Calculated properties

With DFT (LDA), we obtain for AlBN2 (#160) (-0.8% uniaxial strain along [0001]) a total energy per atom referenced to zero strain of 1.095 meV atom⁻¹ and a uniaxial stress (+ tensile, − compressive) of -5.471 GPa.
With PET-MAD-S 1.6 (machine-learned potential), we obtain for Ba2Zn2BiSbF2 (P4mm) a volume per atom of 24.6 Å³ per atom.